Calculated properties

Q: What does r²SCAN give for Rb2KCmF6 (P21/c)?
A: The magnitude of the Cm spin magnetic moment with spin-orbit coupling is 6.18 μ_B and the spin contribution to the total magnetic moment with SOC is 6.83 μB per formula unit.

Task: estimate the r2SCAN+rVV10 result for monoclinic PuLa₂Tl₃S₆ (C2/m).
Answer: magnitude of ms(Pu) with SOC 4.53 μ_B

Task: estimate the r2SCAN+U+rVV10 result for triclinic Mn₂HgKCl₈ (P-1).
Answer: magnitude of ms(Mn) with SOC 4.15 μ_B and spin contribution to the total magnetic moment with SOC 9.00 μB per formula unit

Task: estimate the r2SCAN+rVV10 result for orthorhombic PaBr₂Cl (Imm2).
Answer: magnitude of ms(Pa) with SOC 1.37 μ_B

Q: What does r²SCAN give for orthorhombic PtNi₅ (Cmmm)?
A: The magnitude of ms(Ni) with SOC is 0.85 μ_B, the magnitude of ms(Pt) with SOC is 0.34 μ_B and the spin contribution to the total magnetic moment with SOC is 4.25 μB per formula unit.

Task: estimate the r2SCAN+rVV10 result for tetragonal ScYTe (P4/nmm).
Answer: magnitude of ms(Sc) with SOC 0.47 μ_B

Task: estimate the r2SCAN+U result for cubic K₂PbNiN₆O₁₂ (Fm-3).
Answer: magnitude of ms(Ni) with SOC 1.58 μ_B and spin contribution to the total magnetic moment with SOC 2.00 μB per formula unit

Q: What does r²SCAN give for Ni2RhIr (Pmm2)?
A: The magnitude of ms(Rh) with SOC is 0.25 μ_B and the magnitude of ms(Ir) with SOC is 0.15 μ_B.